Computed values

* the gas-phase ion-pair formation e⁻ + BH(PH3) → BH⁻ + PH3⁺ + e⁻: PBE0-D3(BJ)//ωB97X-D3(BJ) (remark: not checked against measurements) 0 K thermochemical limit for the reaction 10.72 eV